DFT results

[LDA] PtNiGe2 (0 1 0) (P21/m), 3.6 Å thick film: density of states within about 0.2 eV of the Fermi energy = 0.524 states/eV per atom
[AM05] SrCaGe (Pnma): calculated direct band gap = 0.430 eV
[PBEsol] γ-Ge3N4 (Fd-3m): a = 8.248 Å, ρ_calc = 6.484 g/cm³, nearest-neighbor distance averaged over all atoms = 1.930 Å, Ge–neighbour distance averaged over the 4 closest atoms = 1.965 Å; vs measured: a = 8.213 Å (γ, spinel), density 6.57 g/cm³ (γ, spinel)
[PBEsol] CoNiCu (P3m1), (11-20) surface, 6.2 Å film: surface energy γ = 2.5 J/m²